K2Te (space group Fm-3m, cubic), under 1.5 GPa by DFT (PBEsol) -> bulk modulus B 21 GPa
SnCu (space group P63/mmc), on the lattice of AlCu by DFT (PBEsol) -> bulk modulus B 341 GPa